DFT results

crystal & symmetry & system & theory & result \\
\hline
In2AlN3 & I-4m2 & - & evGW0@PBEsol & calculated band gap 1.21 eV \\
ZnSiN2 & R3m & -1.5% biaxial strain in the (10-10) plane & rev-vdW-DF2 & volume 10.4 Å³/atom \\